First-principles data

We ran PBEsol on the band of the O-H stretch of hydrogen-bonded OH bonded to Si (one mode per cell) at the reacting site after the step O-H* + HfCl4 → O-HfCl3* + HCl on α-cristobalite SiO2(101) with 4.9 single silanols per nm² (1.6 nm² cell) (remark: not checked against measurements; the product may have lower forms; rough, from few k-points) and found that its IR band intensity per simulation cell (sum over both field directions parallel to the surface) is 790 km/mol.